Within DFT-LDA, Ca2TeSe2 [#139] is found to have an atomic volume of 26 Å^3/atom.